## the reaction AlHF2* → AlHF* + F* on Mo(110)
harmonic transition-state theory on rev-vdW-DF2 results
remark: this method missed its lab check on barriers; a bond is so stretched that an adsorbate may be little more than its pieces
log10 k<sub>f</sub>(200 °C) in s⁻¹: 7.1
log10 k<sub>f</sub>(300 °C) in s⁻¹: 8.2
log10 k<sub>f</sub>(400 °C) in s⁻¹: 8.9